DFT results

r2SCAN predicts that a (100)-oriented surface of orthorhombic Pt5Y4Ba (Pnma) has a work function of 1.8 eV.
r2SCAN+rVV10, against HSE06's band edges predicts that Se on Br's site in CuAlBr4 (Pnma) has a defect's donor level, below the conduction-band bottom of 3.34 eV, a defect's acceptor level, above the valence-band top of 1.94 eV, a defect's deepest level, from the nearer band edge of 1.94 eV and a defect's classical barrier to capture of 1.95 eV.
r2SCAN gives a (010)-oriented surface of triclinic W2La5SrO12Cl5 (P-1) an adsorption energy of whole H2 in r2SCAN of -0.10 eV.
r2SCAN gives orthorhombic Cu5La6Sb8 (P2221) a volume of 25 Å³/atom.
HSE06 predicts that ZnAl2SiAs4 (Pmn21) has a calculated least direct gap of 2.10 eV, a calculated band gap with spin-orbit coupling of 1.85 eV, a density of 4.16 g/cm³ and an energy above competing phases of 11 meV/atom.
r2SCAN+U+rVV10 predicts that triclinic W6NiLa6CaBa6LiO36 (P1) has a volume of 14 Å³/atom.
Measurements on SnCsCl3 (monoclinic, P21/c) find a density of 3.45 g/cm³ (single crystal, directly measured density). r2SCAN+rVV10 gives orthorhombic SnCsCl3 (Pnma) a density of 3.57 g/cm³, an energy above competing phases of 23 meV/atom and a cohesive energy of 3.34 eV/atom.
r2SCAN gives the (111) surface of Co7OsPt24 (Pm-3m) (slab: large) an adsorption energy of H2O by r2SCAN of -0.79 eV, an adsorption energy of NH3 by r2SCAN of -1.54 eV and an adsorption energy of H2O less that of NH3 by r2SCAN of 0.75 eV.
r2SCAN+rVV10 gives monoclinic Hf2CsTe4 (P2/m) a magnetic moment of 0.0 μB/atom.
r2SCAN+U predicts that tetragonal HfNiLi2O4 (P4122) has a density of 6.77 g/cm³ and an energy above competing phases of 22 meV/atom.
r2SCAN+rVV10 gives tetragonal Mn2MgBaKAs3 (P4/nmm) a bulk modulus of 41 GPa.
r2SCAN gives a neutral O vacancy in monoclinic CdCa3Te4O16 (P2) (O-rich) a formation energy of 2.0 eV.